r²SCAN predicts that ZnCuYAs₂ in P3m1 has an effective e_33 along the optimum direction of 0.40 C/m2, a longitudinal d_max of 10.1 pC/N, a largest shear piezoelectric modulus d of 26.1 pC/N, a magnitude of d_h of 0.6 pC/N, a largest longitudinal open-circuit electric field per unit uniaxial stress of 41.2 mV m/N and a maximum piezoelectric coupling k² for the thickness mode of 0.4 %.
r2SCAN+rVV10 predicts that 6H-cadmium diiodide in P3m1 (for T = 300 K) has a cubic anharmonic force as a percentage of the harmonic force at classical thermal displacements of 25, a percentage contribution of four-phonon processes to the scattering of heat-carrying phonons of 10 and a percent of lattice heat conduction due to interband phonon tunneling of 10.
HSE06 + spin-orbit coupling gives Sc₇CoCl₁₂ in R3̄ (remark: The electrons are so heavy that they may hop rather than move in bands, which the calculation assumes) an undoped conductivity σ along lattice vector a divided by scattering time τ at 600 K of 0.036 ×10¹⁸ per Ω m s, an undoped conductivity σ along lattice vector a divided by scattering time τ at 900 K of 0.32 ×10¹⁸ per Ω m s, a σ_cc/τ at zero doping and T = 600 K of 0.026 ×10¹⁸ per Ω m s and a σ_cc/τ at zero doping and T = 900 K of 0.23 ×10¹⁸ per Ω m s.
r2SCAN+U gives MoO₅P in Cc (for T = 600 K) a median v_g of heat-carrying phonons along the direction of lowest κ of 2.0 km/s and a median phonon lifetime (heat-carrying modes, minimum-κ direction) of 3.4 ps.
r²SCAN gives ordered Mg₀.₅Hg₀.₂₅Zn₀.₂₅S in I4̄2m (for T = 300 K) a lattice thermal conductivity κ_L of an individual 100 nm crystallite along the a axis of 2.8 W/mK, a grain-interior phonon thermal conductivity parallel to b at 100 nm grain size of 2.8 W/mK and a lattice thermal conductivity along the c axis within a single 100 nm grain of 1.4 W/mK.
r2SCAN and r2SCAN+rVV10 gives SnAg₂BaSe₄ in I222 a frequency of the highest polar LO mode of 249 cm⁻¹.
r²SCAN predicts that ScGdS₃ in Pnma has a minimum Sc–S interatomic distance of 2.54 Å and a minimum Gd–S interatomic distance of 2.76 Å.
HSE06 + spin-orbit coupling gives holes in LuTlTe₂ in R3̄m a thermoelectric power (TEP) at 600 K with doping of 1e+18 per cubic centimetre of 368 μV K⁻¹, a thermoelectric power (TEP) at 600 K with doping of 1e+19 per cubic centimetre of 183 μV K⁻¹ and a thermoelectric power (TEP) at 600 K with doping of 1e+20 per cubic centimetre of 61 μV K⁻¹.